DD-PBE0 on HSE06 geometries predicts that a pair made of a substitutional B impurity at the Ga site and a substitutional F impurity at the N site in wurtzite GaN [P63mc] (charge +1, spin 1/2, about C1 symmetry, nucleus: Ga with 3 N at 1.95 to 1.96 Å, with the most spin) (remark: this charge is never the stable one; the isotropic part lacks core polarization) has an isotropic ⁶⁹Ga hyperfine coupling a of 2201 MHz and an axial ⁶⁹Ga hyperfine coupling b (A∥ = a + 2b) of 82.5 MHz.
RPBE gives interstitial C next to a vacancy of Au in Au [Fm-3m] (remark: not checked against measurements) a formation energy relative to that of C's most stable site of 0.17 eV.
r2SCAN+rVV10//rev-vdW-DF2 predicts that the reaction SiH2Cl2* → SiHCl2* + H* on Si-terminated PtSi(011) (axes b < a < c) precovered with 17.7 Pt per nm² (1.58 nm² cell) (remark: not checked against measurements; an adsorbed state may be short-lived; it may split as it lands) has a reaction energy (each species adsorbed separately) of -1.35 eV.
HSE06 on r2SCAN geometries predicts that a Zn atom (with a share of the trapped electrons; neighbours O at 2.01, 2.05 and 2.17 Å; nearest metal In at 2.77 Å; 4.71 Å from the defect) at interstitial H (charge -1; as a hydroxyl; nearest metals Zn at 2.2 Å, In at 2.4 Å, In at 2.6 Å, Zn at 2.7 Å and Zn at 2.8 Å) in amorphous In-Ga-Zn oxide (In:Ga:Zn = 2:1:3) (remark: such values missed their lab check; a learned potential made the glass; it may ionize in a larger cell; metals trap two of the electrons, and in HSE06 such forms are almost never as stable as charge +1) has a quadrupole coupling C_Q of ⁶⁷Zn of 12.9 MHz and a field-gradient asymmetry η of 0.81.
PBE0-D3(BJ)/SMD//B3LYP-D4 predicts that aqueous-phase hydrolysis of the Si–O linkage in Si(CH3)3-OH, a cluster mimicking a low-dielectric-constant organosilicate, with the assistance of H3PO4 (3 additional explicit water molecules, 1 M etchant, associative mechanism) (remark: this method missed its lab check) has a Gibbs energy of the reactant complex relative to the separated reactants (25 °C) of 17.9 kJ/mol, a Gibbs energy of the first transition state relative to the separated reactants (Si-O forms and H transfer, 25 °C) of 79.6 kJ/mol, a Gibbs energy of the intermediate relative to the separated reactants (adduct, 25 °C) of 79.6 kJ/mol and a Gibbs energy of the product complex relative to the separated reactants (25 °C) of 6.4 kJ/mol.
hybrid DFT (HSE06) gives a pair made of As on the Ga site and a substitutional Cu impurity at the Ga site in ZB GaAs (lowest formation energy configuration for each q) a change in formation energy at a hydrostatic volume change of -1.5% (charge -1, Fermi level at the valence band top) of 13 meV, a change in formation energy at a hydrostatic volume change of +1.5% (charge -1, Fermi level at the valence band top) of -15 meV, a change in formation energy at -2% biaxial strain in the (001) plane in the most favourable orientation (charge -1, Fermi level at the valence band top) of -82 meV, a change in formation energy at +2% biaxial strain in the (001) plane in the most favourable orientation (charge -1, Fermi level at the valence band top) of -179 meV, a change in formation energy at -1% strain under uniaxial stress along [110] in the most favourable orientation (charge -1, Fermi level at the valence band top) of -67 meV and a change in formation energy at +1% strain under uniaxial stress along [110] in the most favourable orientation (charge -1, Fermi level at the valence band top) of -55 meV.
ωB97M-V/C-PCM//B3LYP-D4 predicts that the aqueous Sn(OH)3-OSn(OH)3 + H3PO4 reaction (Sn–O cleavage, SnO2 cluster model) (with 3 extra explicit water molecules and 1 M etchant, route where the new group first attaches to the metal) (remark: this method missed its lab check; the vibrations don't confirm a saddle; includes the metal's uptake of water; the metal may hold too few waters; forms with a further bridge, which can be much lower, were left out) has a Gibbs energy of the first transition state relative to the separated reactants (Sn-O forms and H transfer, 25 °C) of -73.5 kJ/mol.
TASK predicts that hydrogen interstitial near the heterointerface of an amorphous La2O3 film on amorphous HfO2 (host a-La2O3, depth from interface 2: 6.3 Å, bonded neighbors: 1 O at q = +1, 4 La at q = -1) (remark: one site in one model; a metastable level in HSE06; the H stays a proton, with its electrons on the stack's own atoms; the same calculation in HSE06 missed its lab check) has a transition level above valence band of amorphous La2O3 (+1/0) of 3.92 eV.
rev-vdW-DF2 predicts that the CH2OH adsorbate on Ir(111) precovered with acetylacetonate (acac) at an areal density of 1.9 nm⁻² (1.61 nm² cell, acac: acetylacetonate) has a net Bader charge on the adsorbate of -0.08 e, a work function change on adsorption of -0.12 eV and a highest harmonic wavenumber of the adsorbate of 3057 cm-1.
HSE06 + one-dimensional multiphonon theory gives a Se vacancy defect in zinc-blende ZnSe [F-43m] (spin magnetic moments of 1 and 0 μB in charge states +1 and 0, respectively) (remark: one charge is never the lowest (negative U); one vibration describes it poorly; from an extrapolated curve; other routes probably dominate; such values missed their lab check badly, and real capture can be far faster) a direct multiphonon capture cross-section at 300 K (hole capture at charge 0) of 1.2e-15 cm², a direct multiphonon capture cross-section at 150 K (hole capture at charge 0) of 9.1e-16 cm², a direct multiphonon capture cross-section at 450 K (hole capture at charge 0) of 1.1e-15 cm², a direct multiphonon capture coefficient at 300 K (hole capture at charge 0) of 1.5e-08 cm³/s and an activation energy of the capture cross-section near 300 K (hole capture at charge 0) of 0.00 eV.
r2SCAN+rVV10//rev-vdW-DF2 gives the conversion of adsorbed Ru(cymene)(chd) into adsorbed Ru(cyclo[C(CH(CH3)2)CHCHC(CH2)CHCH])(chd) and adsorbed H on Ru(0001) precovered with 5.7 CO per square nanometre (1.59 nm² cell, chd: 1,3-cyclohexadiene, cymene: p-cymene) (remark: the same calculation in rev-vdW-DF2 missed its lab check on clean surfaces' barriers; any barrier to entering the layer is left out) an energy of the transition state relative to the gas-phase reactant of -1.95 eV.
r2SCAN+rVV10 gives polar Pca2₁ Hf0.5Zr0.5O2 containing Sr on 3.12% of cation sites together with compensating O-site vacancies on 1.56% of O sites (ε = +3% (biaxial), (001) film, Zr16Hf15SrO63 SQS supercell, uniform P reversal, spacer and polar layers trading places) a volume per cation site (at the transition state) of 35.40 Å³ and a theoretical band gap (at the transition state) of 3.94 eV.
DFT-PBEsol gives the band of the Si-N stretch of NH2 bonded to Si (the lower in wavenumber of 2 such; one mode per cell) at the reacting site after the step N-H* + HfCl4 → N-HfCl3* + HCl on amorphous Si3N4 slab bearing 4.3 NH2 and 4.3 NH per square nanometer of surface (in-plane cell area of 1.2 nm²) (remark: not checked against measurements; one small patch, and a learned potential made the glass; the product may have lower forms; rough, from few k-points) an infrared intensity (per cell, summed over both in-plane directions) of 6.4 km/mol.
r2SCAN on r2SCAN+rVV10 geometries predicts that an O atom (in BrHOSb; bonded to H and Sb; accepting an H bond from O, donating an H bond to O) of the adsorbed product of the step O-SbBr2* + H2O → O-SbBr(OH)* + HBr (earlier: SbBr3 binds at O-H and loses Br as HBr) on α-cristobalite SiO2(101) with 4.9 single silanols per nm² (coverage 0.61 per nm²) (remark: the product may have lower forms) has a Bader charge of O (ground state) of -1.28 e.
ωB97M-V//ωB97X-D3(BJ) predicts that the gas-phase dissociation B(iPr)3 → B(iPr)2 + iPr (remark: not checked against measurements) has a bond dissociation energy at 0 K of 4.16 eV.
DFT-PBEsol gives Ir randomly substituted for Ni in orthorhombic NiSi [Pnma] (Ni-site fraction 24%, overall site fraction 12.0/100) a density of 7.91 g/cm³ and a volume change from the perfect crystal with as many sites (uncertain by 0.5 points or more) of 5.3 %.